DFT results

According to r2SCAN meta-GGA, the (010) surface of HgIn2PbCl4 in C2/m (6.5 Å film) has an E_vac − E_CBM of 3.55 eV. At the r²SCAN+D3(BJ)-ATM level, the (100) surface of Li2AcBS4 in I-42m (15.8 Å film) shows an E_vac − E_CBM of 3.99 eV. According to r2SCAN meta-GGA, a (001)-oriented KPSe5Ti surface in C2/m (13.1 Å film) has an E_vac − E_CBM of 4.58 eV. According to HSE06+D3, an atomically thin sheet of Pt2S3Se in Cm (1 layer) (remark: doubtful) has an E_vac − E_CBM of 4.48 eV. At the HSE06 hybrid DFT level, a (10-10) film of KCoCl3 (about 12 Å thick (on the ordered crystal's own axes), with Cs for the outermost K) (remark: doubtful) shows an E_vac − E_CBM of 2.18 eV. According to TASK, a sheet of Zr4S7Se in Cm (3 layers) has an E_vac − E_CBM of 4.98 eV. According to DFT (PBEsol), a (11-20)-oriented CrF6MgRb surface in P312 (7.8 Å film) has an E_vac − E_CBM of 4.59 eV. At the HSE06 hybrid DFT level, a (100)-oriented HgTe2Zn surface in Pna2_1 (11.5 Å film) shows an E_vac − E_CBM of 3.89 eV. At the r²SCAN+D4 level, the (100) surface of MgZnO2 in Pmma (6.4 Å film) shows an E_vac − E_CBM of 2.43 eV. At the DFT (PBEsol) level, a (100)-oriented Cs2H4Pd surface in P4_2/mnm (12.2 Å film) shows an E_vac − E_CBM of 1.34 eV. According to r2SCAN meta-GGA, an atomically thin sheet of S4SnZr has an E_vac − E_CBM of 6.27 eV. According to TASK, a (001)-oriented InN3ScY surface in P4/nmm (13.9 Å film) has an E_vac − E_CBM of 1.43 eV.